| formula | symmetry | method | result |
|---|---|---|---|
| La3Mg4Si4 | Immm, no. 71 | DFT (r2SCAN) | theoretical band gap 0.00 eV |
| SrCr6Ge6 | Amm2 | DFT (r2SCAN) | number of 3d electrons per chromium atom in filled states 5.0; normalized first moment of the occupied Cr 3d projected density of states about EF -2.25 eV; number of 4s electrons per germanium atom in filled states 1.5; normalized first moment of the occupied Ge 4s projected density of states about EF -8.80 eV; number of 4p electrons per germanium atom in filled states 3.0; normalized first moment of the occupied Ge 4p projected density of states about EF -3.15 eV |